r²SCAN predicts that an O vacancy (charge +1; the missing O was bonded to 3 In and 1 Ga; nearest metals In at 2.1 Å, In at 2.2 Å, In at 2.3 Å, Ga at 2.3 Å and Ga at 3.3 Å) in amorphous InGaZnO4 (remark: not checked against measurements; a learned potential made the glass; it may ionize in a larger cell; this form is never the stable one in HSE06) has a standard deviation of the complete electron paramagnetic resonance line shape from hyperfine coupling to indium, gallium and hydrogen nuclei of 208.8 mT, a residual In, Ga and H hyperfine-induced ESR width without the dominant nucleus (SD of the full spectrum about its centre) of 95.2 mT and a spin-density participation ratio normalised to a cell of about 170 atoms of 0.088. LAK on r2SCAN geometries predicts that an O vacancy holding one H (charge 0; with one electron trapped on metals) in amorphous multicomponent oxide with In, Ga and Zn cations in a mole ratio of 5:1:6 (remark: not checked against measurements; a learned potential made the glass; such forms are almost never the stable ones; most sites may ionize in a larger cell; some sites aren't minima in HSE06) has an rms width of the whole ESR spectrum from In, Ga and H hyperfine splittings (mean of 6 sites) of 237.8 mT, a minimum standard deviation of the full EPR spectrum due to In, Ga and H hyperfine coupling among 6 sites of 36.4 mT, a maximum standard deviation of the full EPR spectrum due to In, Ga and H hyperfine coupling among 6 sites of 504.7 mT and a site-to-site scatter (1σ, 6 sites) in the standard deviation of the entire EPR pattern arising from In, Ga and H hyperfine interactions of 176.0 mT. LAK on r2SCAN geometries gives an O vacancy (charge +1; the missing O was bonded to 2 In, 1 Ga and 1 Zn; nearest metals Ga at 1.6 Å, In at 2.2 Å, In at 2.3 Å, Zn at 2.6 Å and Ga at 3.2 Å) in amorphous multicomponent oxide with In, Ga and Zn cations in a mole ratio of 3:1:1 (remark: not checked against measurements; a learned potential made the glass; the structure isn't a minimum in HSE06; it may ionize in a larger cell; this form is never the stable one in HSE06) a standard deviation of the complete electron paramagnetic resonance line shape from hyperfine coupling to indium, gallium and hydrogen nuclei of 96.9 mT, a residual In, Ga and H hyperfine-induced ESR width without the dominant nucleus (SD of the full spectrum about its centre) of 23.7 mT and a spin-density participation ratio normalised to a cell of about 170 atoms of 0.039. LAK on r2SCAN geometries gives interstitial H (charge 0; as a hydroxyl; nearest metals Ga at 2.1 Å, Ga at 2.4 Å, Zn at 2.4 Å, Ga at 2.6 Å and Ga at 3.3 Å) in amorphous multicomponent oxide with In, Ga and Zn cations in a mole ratio of 1:4:1 (remark: not checked against measurements; a learned potential made the glass; it may ionize in a larger cell; this form is never the stable one in HSE06) a standard deviation of the complete electron paramagnetic resonance line shape from hyperfine coupling to indium, gallium and hydrogen nuclei of 87.5 mT, a residual In, Ga and H hyperfine-induced ESR width without the dominant nucleus (SD of the full spectrum about its centre) of 7.2 mT and a spin-density participation ratio normalised to a cell of about 170 atoms of 0.032. r²SCAN predicts that an O vacancy holding two H (charge +1; as one H on metal and a hydroxyl; the missing O was bonded to 3 Ga; nearest metals Ga at 1.9 Å, Ga at 1.9 Å, Ga at 2.5 Å, Ga at 3.3 Å and Ga at 3.5 Å) in amorphous Ga2O3 (remark: not checked against measurements; a learned potential made the glass; this form is never the stable one in HSE06) has a standard deviation of the complete electron paramagnetic resonance line shape from hyperfine coupling to indium, gallium and hydrogen nuclei of 152.0 mT, a residual In, Ga and H hyperfine-induced ESR width without the dominant nucleus (SD of the full spectrum about its centre) of 9.4 mT and a spin-density participation ratio normalised to a cell of about 180 atoms of 0.023. r²SCAN gives an O vacancy holding one H (charge 0; as H on metal; the missing O was bonded to 3 Ga; nearest metals Ga at 1.6 Å, Ga at 1.8 Å, Ga at 2.0 Å, Ga at 3.5 Å and Ga at 3.5 Å) in amorphous Ga-Zn oxide (Ga:Zn = 5:1) (remark: not checked against measurements; a learned potential made the glass; the structure isn't a minimum in HSE06; this form is never the stable one in HSE06) a standard deviation of the complete electron paramagnetic resonance line shape from hyperfine coupling to indium, gallium and hydrogen nuclei of 62.0 mT, a residual In, Ga and H hyperfine-induced ESR width without the dominant nucleus (SD of the full spectrum about its centre) of 19.4 mT and a spin-density participation ratio normalised to a cell of about 170 atoms of 0.043. HSE06 on r2SCAN geometries gives an O vacancy (charge +1; the missing O was bonded to 3 Ga; nearest metals Ga at 1.8 Å, Ga at 2.2 Å, Ga at 2.2 Å, Ga at 2.7 Å and Ga at 3.4 Å) in a-InGaO (In:Ga = 1:5) (remark: not checked against measurements; a learned potential made the glass; this form is never the stable one in HSE06) a standard deviation of the complete electron paramagnetic resonance line shape from hyperfine coupling to indium, gallium and hydrogen nuclei of 129.9 mT, a residual In, Ga and H hyperfine-induced ESR width without the dominant nucleus (SD of the full spectrum about its centre) of 16.1 mT and a spin-density participation ratio normalised to a cell of about 180 atoms of 0.023. LAK on r2SCAN geometries predicts that an O vacancy (charge +1; the missing O was bonded to 2 Ga and 1 Zn; nearest metals Ga at 1.8 Å, Zn at 2.1 Å, Ga at 2.6 Å, Zn at 3.2 Å and Ga at 3.5 Å) in amorphous Ga-Zn oxide (Ga:Zn = 1:1) (remark: not checked against measurements; a learned potential made the glass; this form is never the stable one in HSE06) has a standard deviation of the complete electron paramagnetic resonance line shape from hyperfine coupling to indium, gallium and hydrogen nuclei of 93.4 mT, a residual In, Ga and H hyperfine-induced ESR width without the dominant nucleus (SD of the full spectrum about its centre) of 3.9 mT and a spin-density participation ratio normalised to a cell of about 160 atoms of 0.035. r²SCAN gives an O vacancy holding one H (charge 0; as H on metal; the missing O was bonded to 3 Ga; nearest metals Ga at 1.9 Å, Ga at 1.9 Å, Ga at 2.0 Å, Ga at 3.3 Å and Ga at 3.3 Å) in amorphous multicomponent oxide with In, Ga and Zn cations in a mole ratio of 1:3:2 (remark: not checked against measurements; a learned potential made the glass; it may ionize in a larger cell; this form is never the stable one in HSE06) a standard deviation of the complete electron paramagnetic resonance line shape from hyperfine coupling to indium, gallium and hydrogen nuclei of 148.1 mT, a residual In, Ga and H hyperfine-induced ESR width without the dominant nucleus (SD of the full spectrum about its centre) of 35.5 mT and a spin-density participation ratio normalised to a cell of about 170 atoms of 0.026. LAK on r2SCAN geometries predicts that interstitial H (charge 0; as H on metal; nearest metals Zn at 1.7 Å, Zn at 1.7 Å, Zn at 2.6 Å, Zn at 3.3 Å and Ga at 3.4 Å) in amorphous In-Ga-Zn oxide (In:Ga:Zn = 1:3:6) (remark: not checked against measurements; a learned potential made the glass; the structure isn't a minimum in HSE06; this form is never the stable one in HSE06) has a standard deviation of the complete electron paramagnetic resonance line shape from hyperfine coupling to indium, gallium and hydrogen nuclei of 6.5 mT, a residual In, Ga and H hyperfine-induced ESR width without the dominant nucleus (SD of the full spectrum about its centre) of 3.8 mT and a spin-density participation ratio normalised to a cell of about 150 atoms of 0.052. HSE06 on r2SCAN geometries predicts that an O vacancy holding one H (charge 0; as H on metal; the missing O was bonded to 2 In and 1 Zn; nearest metals Zn at 1.8 Å, In at 2.1 Å, In at 2.3 Å, In at 3.4 Å and Zn at 3.4 Å) in amorphous multicomponent oxide with In, Ga and Zn cations in a mole ratio of 2:1:3 (remark: not checked against measurements; a learned potential made the glass; it may ionize in a larger cell; this form is never the stable one in HSE06) has a standard deviation of the complete electron paramagnetic resonance line shape from hyperfine coupling to indium, gallium and hydrogen nuclei of 253.2 mT, a residual In, Ga and H hyperfine-induced ESR width without the dominant nucleus (SD of the full spectrum about its centre) of 177.6 mT and a spin-density participation ratio normalised to a cell of about 160 atoms of 0.059.